Computed values

- gas-phase dissociative electron attachment e⁻ + Nb(O)HEt2 → NbHEt2 + O⁻: r²SCAN-D4//ωB97X-D3(BJ) (remark: not checked against measurements) thermochemical threshold energy at 0 K 6.31 eV
- the gas-phase dissociative ionization e⁻ + Zr(OMe)4(NHMe2) → Zr(OMe)3(NHMe2)⁺ + OCH3 + 2 e⁻: B2GP-PLYP-D3(BJ)//ωB97X-D3(BJ) (remark: not checked against measurements) thermochemical threshold energy at 0 K 8.95 eV